With r²SCAN+rVV10, we obtain for the reaction Hf(MeCp)2Me2 → Hf(MeCp)Me2* + MeCp* (Hf(MeCp)2Me2 = dimethylbis(methylcyclopentadienyl)hafnium) on Pt(111) (clean surface) (1.07 nm² cell) (remark: this method missed its lab check on barriers; a higher saddle may lie on the way; crowded by its periodic images; its electronic state is in doubt; the saddle may be that of another motion) an E_TS relative to the separated reactants of -2.27 eV. With hybrid DFT (HSE06), we obtain for Pt on Se's site in free-standing monolayer 1T-PtSe2 (remark: such sites, shapes and spins missed their lab check) a spin magnetic moment per supercell, charge state 0 of 0.0 μB and a spin magnetic moment per supercell, charge state -1 of 1 μB. With ωB97M-V//ωB97X-D3(BJ), we obtain for the gas-phase dissociative ionization e⁻ + MoMeF4 → MoF4⁺ + CH3 + 2 e⁻ (remark: not checked against measurements) a thermodynamic threshold (T = 0 K) of 11.38 eV. Calculations on the band of the umbrella of CH3 bonded to N (6 modes per cell) at the reacting site after the step N-H* + Hf(NMe2)4 → N-Hf(NMe2)3* + HNMe2 on β-Si3N4(0001) with 6.0 NH2 and 6.0 NH per nm² (1.5 nm² cell) with DFT (PBEsol) (remark: such values missed their lab check in r2SCAN+rVV10; the product may have lower forms) yield a harmonic vibrational frequency (intensity-weighted average) of 1369 cm^-1. Calculations on the gas-phase reaction [AlHCl2]2 → 2 AlHCl2 with r²SCAN-D4//PBE0-D3(BJ) (remark: not checked against measurements) yield a ΔH_diss at 298 K of 126.3 kJ mol⁻¹. With RPBE//rev-vdW-DF2, we obtain for RhAl(110) slab with Al/Rh termination and a CN adsorbate layer (1.01 nm² cell) (remark: not checked against measurements) a coverage-dependent average formation energy per adsorbate, θ = 1.0 nm⁻², relative to CH₄, NH₃ and H₂ in the gas phase of 2.75 eV, a coverage-dependent average formation energy per adsorbate, θ = 3.0 nm⁻², relative to CH₄, NH₃ and H₂ in the gas phase of 2.71 eV, a coverage-dependent average formation energy per adsorbate, θ = 4.0 nm⁻², relative to CH₄, NH₃ and H₂ in the gas phase of 2.70 eV, a coverage-dependent average formation energy per adsorbate, θ = 5.9 nm⁻², relative to CH₄, NH₃ and H₂ in the gas phase of 2.89 eV, a coverage-dependent average formation energy per adsorbate, θ = 7.9 nm⁻², relative to CH₄, NH₃ and H₂ in the gas phase of 3.11 eV and a coverage-dependent average formation energy per adsorbate, θ = 15.8 nm⁻², relative to CH₄, NH₃ and H₂ in the gas phase of 4.79 eV. With PBE0-D3(BJ)//ωB97X-D3(BJ), we obtain for gaseous WF3(NH2)⁻ (doublet, anion of: amidotrifluorotungsten) an electronic energy of the quartet relative to the doublet of 0.08 eV. Calculations on a free-standing (111) film of 5 cation layers cut from polar orthorhombic (Pca21) HfO2 (polar axis c, with 1 × (O replaced by 2 Cl) on each face per 45 Å² cell) with r²SCAN+rVV10 (remark: not checked against measurements) yield a polar displacement ratio u_mid/u_bulk (mid-film component along u_bulk) of 71 %, a magnitude of the in-plane cation–anion polar displacement at the film center of 0.205 Å and a polar shift of the cation sublattice against the anion sublattice at the slab center, toward the positive face of 0.063 Å. With rev-vdW-DF2//r²SCAN+rVV10, we obtain for the reaction [C3H5O]* + MoCl5 → Cl* + [C3H5O]MoCl4* at a full inhibitor layer of acetone (bound by acetone → C3H5O* + ½ H2; 4.6 per nm²) on Mo(110) (clean surface) (1.54 nm² cell) (remark: not checked against measurements) an energy of the adsorbed products relative to the separated reactants of -1.39 eV. With harmonic transition-state theory on rev-vdW-DF2, we obtain for CH₂CHCH₂* dissociation to CH₂CHCH* and H* on the Co/Si-terminated CoSi(100) surface with 13.7 preadsorbed Si atoms per nm² (1.17 nm² cell) (remark: this method missed its lab check on clean surfaces' barriers; the surface itself rearranges; the layer rearranges into a higher form than its reference, and a lower one may exist; the barrier may be far too high, as the path may not begin at the reactant's lowest pose) a decadic logarithm of the forward rate coefficient in s⁻¹ at 200 °C of -6.3, a decadic logarithm of the forward rate coefficient in s⁻¹ at 300 °C of -2.8 and a decadic logarithm of the forward rate coefficient in s⁻¹ at 400 °C of -0.2. With DFT (r2SCAN), we obtain for an O atom (bonded to 2 In and 1 Ga; 3.83 Å from the defect) at interstitial H (charge +1; as a hydroxyl; nearest metals In at 2.7 Å, In at 2.7 Å, In at 2.9 Å, Ga at 2.9 Å and In at 3.0 Å) in a-In-Ga-O (cation ratio In:Ga = 1:1) (remark: not checked against measurements; a learned potential made the glass; without the cell's charged background, about 0.2 eV higher per unit of positive charge; with the core hole its sign may differ) an initial-state oxygen 1s core-electron binding energy minus its mean value in the film without defects of -0.53 eV and an initial-state O 1s core-level binding energy shift relative to the same atom in the defect-free structure of 0.08 eV. With r²SCAN+rVV10, we obtain for a surface Al atom (bonded to 6 Ru and 3 Al, and to S of the adsorbate; level with the adsorbate-free surface's top heavy atom) beside adsorbed atomic S on bare RuAl(110) (coverage 1.00 per nm²) a d_min(Al–Ru) of 2.54 Å, a largest bonded Al–Ru distance of 2.69 Å, a shortest Al-Al bond distance of 2.91 Å, a largest bonded Al–Al distance of 3.00 Å and a surface–adsorbate Al–S bond length of 2.40 Å. With ωB97M-V//r²SCAN+rVV10, we obtain for WF6 adsorbed on amorphous Si2N2O with 1.7 NH2, 3.4 OH and 3.4 NH per nm² (coverage 0.85 per nm², intact) (remark: not checked against measurements; one small patch, and a learned potential made the glass; the surface is metastable, as it has a lower form; a bond of the surface opens) a ΔE_ads (negative means binding) of -1.22 eV. With PBEsol ΔSCF on r²SCAN+rVV10 geometries, we obtain for an N atom (in C4H12N2Si; bonded to 2 C and Si) of the adsorbed product of the step O-SiH(NMe2)2* + H → O-Si(NMe2)2* + H2 (earlier: SiH(NMe2)3 binds at O-H and loses NMe2 as HNMe2) on low-cristobalite SiO₂ (101) facet terminated by single silanols at 4.9/nm² (coverage 0.61 per nm²) (remark: its lab check passed, but had no case like this; the product may have lower forms) a N 1s core-level binding energy (CLBE, from the surface's pre-adsorption vacuum level, aligned to one measured peak) of 404.26 eV. Calculations on the gas-phase ion-pair formation e⁻ + TiCl3(OPh) → TiCl3⁻ + OPh⁺ + e⁻ with ωB97M-V//ωB97X-D3(BJ) (remark: not checked against measurements; far from the other functionals) yield a thermodynamic threshold (T = 0 K) of 9.42 eV. With ωB97M-V/C-PCM//B3LYP-D4 with no outer waters, we obtain for the reaction [MnF(H₂O)₅]⁺ + F⁻ ⇌ [MnF₂(H₂O)₄] + H₂O in aqueous solution (remark: the same calculation in ωB97M-V/SMD missed its lab check) a log10 K_assoc at T = 25 °C of 11.8. Calculations on the product complex of the gas-phase ligand exchange InF3 + AlI3 → InF2I + AlFI2 (singlet) with ωB97M-V//ωB97X-D3(BJ) (remark: not checked against measurements) yield an enthalpy change from the free reactants at 298 K of -349.5 kJ mol⁻¹. Calculations on an In atom (bonded to 5 O at 2.06 to 2.22 Å) in a-InGaZnO (In:Ga:Zn = 5:1:6) (defect-free, quenched sample 1) with r²SCAN with semicore states (remark: such values missed their lab check, which had only other elements; a learned potential made the glass) yield an indium-115 quadrupolar coupling C_Q of -257 MHz. With r²SCAN+rVV10, we obtain for the etch step *NbF3 + *F → NbF4(g) (the Nb is an adatom, and takes F from the terrace) on Nb(110) with 3.3 F per nm² on its terrace (1.23 nm² cell) (remark: the initial surface has a lower form) a zero-point correction to the activation barrier of -0.03 eV. With PBE0-D3(BJ)//ωB97X-D3(BJ), we obtain for dissociative electron attachment to gas-phase CoCl₂(AsH₃) yielding CoCl(AsH₃)⁻ + Cl (remark: not checked against measurements; a ground state's spin is unsure) a thermodynamic threshold (T = 0 K) of 3.00 eV. Calculations on gaseous SeOCl⁻ (triplet, anion of: chlorooxoselenium) with r²SCAN-D4//ωB97X-D3(BJ) (remark: a ground state's spin is unsure) yield a singlet–triplet electronic energy gap (E_S − E_T) of 0.15 eV. With B3LYP-D4/C-PCM, we obtain for the transition state in the aqueous cleavage of the In-O bond of In(OH)F(H2O)-OIn(OH)2(H2O) (a cluster model of In2O3) by acid hydrolysis with H3O⁺ (3 further explicit waters, etchant at 1 mol/L, hydrolysis; at this point: In-O breaks) an In–O distance to the leaving group of 3.017 Å and an imaginary frequency (absolute value) of 113 cm^-1. Calculations on t-phase Hf₀.₅Zr₀.₅O₂ (P42/nmc) with 6.25% Al (cation-site basis) and 1.56% compensating O vacancies (O-site basis) (clamped to the polar phase's (001) plane at -3% biaxial strain, in its own lowest orientation, one quasi-random Hf15Zr15Al2O63 cell) with DFT (r2SCAN) (remark: not checked against measurements; the tetragonal cell is distorted, and is tetragonal only on average) yield a calculated band-gap energy (counting any defect levels) of 4.49 eV. With RPBE, we obtain for a 4-atom W cluster on TiN(111), with a full layer of NH in the places of the next N (lowest form found, unreacted with the surface) (remark: the same calculation in r2SCAN+rVV10 missed its lab check; a larger cell may hold a lower, longer shape; rests on an intact structure that is metastable against reacting with the surface; an idealized termination) a −E_form per atom of the adsorbed cluster, relative to isolated adatoms (positive = stable) of 1.12 eV, a reaction energy for cluster(N) → cluster(N−1) + isolated adatom, all adsorbed of 2.35 eV, a formation energy per atom relative to the bulk metal of 2.80 eV, a per-atom atomisation energy of the adsorbed cluster into gas-phase atoms, leaving the clean slab of 4.86 eV and a splitting energy into 2-atom + 2-atom adsorbed clusters of 2.89 eV. With HSE06 on r²SCAN geometries, we obtain for an O atom (bonded to 4 In; 2.64 Å from the defect) at interstitial H (charge -1; as a hydroxyl; nearest metals In at 2.5 Å, In at 2.5 Å, In at 2.6 Å, In at 2.8 Å and In at 2.8 Å) in amorphous In2O3 (remark: such values missed their lab check; a learned potential made the glass; it may ionize in a larger cell; metals trap two of the electrons, and in HSE06 such forms are almost never as stable as charge +1; includes a lasting rearrangement of the glass) a C_Q (e²qQ/h) of ¹⁷O of -3.91 MHz. With r²SCAN on HSE06 geometries, we obtain for the (Au_{Si}–Cᵢ) defect complex in c-Si (charge -2, spin 1/2, about Cs symmetry, nucleus: Si with 1 C at 1.82 Å, 3 Si at 2.34 to 2.49 Å and 1 Au at 2.52 Å, 1.82 Å from the atom with the most spin) (remark: another electronic state than HSE06's) a ∫(ρ↑ − ρ↓) dV over the atom's Voronoi cell of 0.007 electrons. Calculations on a C atom (in C2H7OSi; bonded to 3 H and Si; one of 2 alike) of reacted SiMe3(OH) (split into C2H7OSi (on Al and O) and CH3 (on Al)) on pristine α-Al₂O₃(0001) (coverage 0.73 per nm²) with HSE06 ΔSCF on r²SCAN+rVV10 geometries (remark: not checked against measurements; other products may be lower) yield a core-level C 1s binding-energy shift (relative to C bonded to 3 H and Si in gaseous SiMe3(OH)) of -0.32 eV. With ωB97M-V/SMD//B3LYP-D4, we obtain for the aqueous cleavage of the Si-O bond of Si(OH)2F-OSi(OH)3 (a cluster model of SiO2) by water (helped by acetic acid) (3 further explicit waters, etchant at 1 mol/L, associative path) (remark: this method missed its lab check) an E_elec(PC) rel. to isolated reactants of -49.9 kJ mol⁻¹. With RPBE//rev-vdW-DF2, we obtain for CCHCO(a) → CHC(a) + CO(a) on the iridium (111) surface (remark: not checked against measurements) a reaction energy for separately adsorbed reactants and products of -0.52 eV. Calculations on a two-atom system of uncharged Cl and W in free space (lowest electronic state found, relative to the separate atoms) with scalar-relativistic CCSD(T) (remark: not checked against measurements; lacks spin-orbit coupling, which matters here) yield an energy relative to the separated atoms at R = 1.6 Å of 5.635 eV, an energy relative to the separated atoms at R = 1.8 Å of -0.716 eV and an energy relative to the separated atoms at R = 2 Å of -3.246 eV. Calculations on a V_O centre in the near-interface region of the SiO₂/4H-SiC(11̄00) system (3.2 Å into the amorphous SiO2 from interface 2, at a site bonded to 2 Si) with HISS (remark: one site in one model; a metastable level in HSE06; not converged with the cell's size; the same calculation in HSE06 missed its lab check) yield a position of the +2/+1 charge transition level relative to the valence-band maximum of 4H-SiC of 1.04 eV. With RPBE, we obtain for migration of Ge atoms along the symmetric Σ7 [1̄11] tilt grain boundary on the (321) plane in fcc Au (remark: the same calculation in r2SCAN missed its lab check) a migration energy of the Ge–vacancy pair on Au sites along [1̄11] of 0.41 eV and a migration energy of the Ge–vacancy pair on Au sites along [14̄5] of 0.41 eV.